DFT results

Within harmonic transition-state theory on RPBE//rev-vdW-DF2, the elementary step C₂H₄* → 2CH₂* on the Mo(110) surface is found to have a log10(k_1/s⁻¹), forward step, T = 200 °C of 4.1, a log10(k_1/s⁻¹), forward step, T = 300 °C of 5.7, a log10(k_1/s⁻¹), forward step, T = 400 °C of 6.9, a log10 of the reverse rate coefficient in s⁻¹ per surface site at 300 °C, for unit coverages of the reacting species of 2.1 and a log10 of the reactive sticking probability at 300 °C of -2.8. RuCl₂(CO)₂(ads) → RuCl₂(CO)(ads) + CO(ads) on Ru(0001) was studied in harmonic transition-state theory on RPBE//rev-vdW-DF2, where its log10(k_1/s⁻¹), forward step, T = 200 °C equals 8.1, its log10(k_1/s⁻¹), forward step, T = 300 °C equals 9.1, its log10(k_1/s⁻¹), forward step, T = 400 °C equals 9.7 and its log10 of the reverse rate coefficient in s⁻¹ per surface site at 300 °C, for unit coverages of the reacting species equals 10.5.